DFT (PBEsol) gives the (0001) surface of Sc4IrCo2 (space group R-3m) (14.2 Å film) a γ_surf of 1.09 J/m2.